PBEsol predicts that InVNb<sub>2</sub>Sc<sub>2</sub>(110) surface (space group P4/mmm) has a surface energy γ of 1.56 J/m2.
HSE06 gives MgZn2S3 (space group I-4m2) a computed E<sub>g</sub>^dir of 3.71 eV.